NbSnS2 in P63/mmc, Mn substituting for Sn, 1 in 8 by GGA-PBEsol → density of electronic states g(E) within roughly 0.4 eV on either side of the Fermi level 0.334 states/eV per atom, spin polarisation near the Fermi level 1.48 %, total spin moment per cell 4.122 μ_B, maximum spin magnetic moment on a single atom 4.022 μ_B
NbTiS4 in Pmn21 by GGA-PBE → density of electronic states g(E) within roughly 0.4 eV on either side of the Fermi level 0.456 states/eV per atom
Al4HfZrC5 in R3m by GGA-PBE → density of electronic states g(E) within roughly 0.4 eV on either side of the Fermi level 0.151 states/eV per atom
MoN in P3m1, P incorporated on the N sublattice (P_N), 1-in-18 replacement by GGA-PBE → density of electronic states g(E) within roughly 0.4 eV on either side of the Fermi level 0.545 states/eV per atom
HfNbCN in R3m, neutral vacancy on the N sublattice (V_N), 28-atom simulation cell by LDA → density of electronic states g(E) within roughly 0.4 eV on either side of the Fermi level 0.338 states/eV per atom
Heusler LiPd2Ga in Fm-3m, neutral vacancy on the Pd sublattice (V_Pd), 32-atom simulation cell by GGA-PBE (remark: doubtful) → density of electronic states g(E) within roughly 0.4 eV on either side of the Fermi level 0.364 states/eV per atom
Ti2NbMoN4 in P3m1, neutral Nb-on-Ti antisite (site 1 of 2), 32-atom cell by GGA-PBEsol → density of electronic states g(E) within roughly 0.4 eV on either side of the Fermi level 0.500 states/eV per atom
Zr6CN5 in P-3m1 by r²SCAN → density of electronic states g(E) within roughly 0.4 eV on either side of the Fermi level 0.295 states/eV per atom
NbMo3S8 in Pmm2 by LDA → density of electronic states g(E) within roughly 0.4 eV on either side of the Fermi level 0.237 states/eV per atom
VNbSe4 in P-6m2 by PBE+D3(BJ) → density of electronic states g(E) within roughly 0.4 eV on either side of the Fermi level 0.596 states/eV per atom, spin polarisation near the Fermi level -14.15 %, maximum spin magnetic moment on a single atom 0.825 μ_B
tetragonal WSi2, neutral vacancy on the W sublattice (V_W), 27-atom supercell at -2.4% (001) epitaxial strain by GGA-PBE → density of electronic states g(E) within roughly 0.4 eV on either side of the Fermi level 0.176 states/eV per atom
fluorite-type Al2Cu in Fm-3m, Ge incorporated on the Al sublattice (Ge_Al), with 12.5% germanium by TPSS (remark: doubtful) → density of electronic states g(E) within roughly 0.4 eV on either side of the Fermi level 0.296 states/eV per atom
LuYIr6B2C2 in P-6m2 by SCAN → density of electronic states g(E) within roughly 0.4 eV on either side of the Fermi level 0.317 states/eV per atom
HfNb5N6 in C2/m by GGA-PBE → density of electronic states g(E) within roughly 0.4 eV on either side of the Fermi level 0.370 states/eV per atom
Hf2NP in R-3m, neutral native Hf interstitial (Hf_i), 28-atom simulation cell by GGA-PBE → density of electronic states g(E) within roughly 0.4 eV on either side of the Fermi level 0.386 states/eV per atom
NbN in Amm2, Ta substituting for Nb, under -1.2% of biaxial strain in the (10-10) plane, 25% Ta by GGA-PBEsol → density of electronic states g(E) within roughly 0.4 eV on either side of the Fermi level 0.116 states/eV per atom
TaW2Mo2C5 in P3m1, Mn incorporated on the W sublattice (Mn_W) (site 1 of 2), with 16.7% manganese by r²SCAN+SOC → density of electronic states g(E) within roughly 0.4 eV on either side of the Fermi level 0.259 states/eV per atom
SnMoS2Se2 in P3m1 by LDA → density of electronic states g(E) within roughly 0.4 eV on either side of the Fermi level 0.222 states/eV per atom
InGaTe2 in R-3m, Ge substituting for Ga, 1 in 7 by GGA-PBE → density of electronic states g(E) within roughly 0.4 eV on either side of the Fermi level 0.432 states/eV per atom
LaCrGe3 in P6_3/mmc, Mn incorporated on the Cr sublattice (Mn_Cr), with 16.7% manganese by r²SCAN → density of electronic states g(E) within roughly 0.4 eV on either side of the Fermi level 0.348 states/eV per atom, spin polarisation near the Fermi level 20.69 %, total spin moment per cell 14.03 μ_B, maximum spin magnetic moment on a single atom 3.430 μ_B
Si5C3Ge2 in I-4m2, In substituting for Si (site 3 of 3), 10% In by GGA-PBEsol → density of electronic states g(E) within roughly 0.4 eV on either side of the Fermi level 0.178 states/eV per atom
Pt10HgPbSi2 in Pmmm, neutral Pb-on-Pt antisite (site 3 of 4), 28-atom cell by GGA-PBE → density of electronic states g(E) within roughly 0.4 eV on either side of the Fermi level 0.291 states/eV per atom
TaGe2 in P3_212, As incorporated on the Ge sublattice (As_Ge), 1-in-18 replacement by optB88-vdW → density of electronic states g(E) within roughly 0.4 eV on either side of the Fermi level 0.323 states/eV per atom
ZrMoTi6S16 in Immm by GGA-PBE → density of electronic states g(E) within roughly 0.4 eV on either side of the Fermi level 0.354 states/eV per atom, energy of mixing ΔE_mix (reference states: ZrTi3S8 and MoTi3S8, both in space group Cmmm) 4.594 meV atom⁻¹
LiAg7 in Fm-3m, In substituting for Ag (next to 12 Ag), 14.3% In by vdW-DF-cx (remark: doubtful) → density of electronic states g(E) within roughly 0.4 eV on either side of the Fermi level 0.232 states/eV per atom
TaV4Mo in F-43m, Nb substituting for V, 1 in 16 by GGA-PBEsol (remark: doubtful: the average over energy may be far from the value at the Fermi level itself, and can even change the other way) → density of electronic states g(E) within roughly 0.4 eV on either side of the Fermi level 0.683 states/eV per atom
NbWAl6 in Cmmm by LAK → density of electronic states g(E) within roughly 0.4 eV on either side of the Fermi level 0.301 states/eV per atom
NbMo2CN2 in P-6m2, B incorporated on the C sublattice (B_C), 1-in-4 replacement by GGA-PBE → density of electronic states g(E) within roughly 0.4 eV on either side of the Fermi level 0.207 states/eV per atom
Be2YN2Br in P-6m2, neutral N vacancy, 24-atom cell by GGA-PBE (remark: doubtful) → density of electronic states g(E) within roughly 0.4 eV on either side of the Fermi level 0.283 states/eV per atom
Nb2CAl in R-3m, B substituting for C, 1 in 7 by GGA-PBE → density of electronic states g(E) within roughly 0.4 eV on either side of the Fermi level 0.520 states/eV per atom
LaSn4 in Cmcm by GGA-PBE → density of electronic states g(E) within roughly 0.4 eV on either side of the Fermi level 0.544 states/eV per atom
NbRuCuAl in Pmmm, neutral vacancy on the Cu sublattice (V_Cu), 32-atom simulation cell by BLYP → density of electronic states g(E) within roughly 0.4 eV on either side of the Fermi level 0.585 states/eV per atom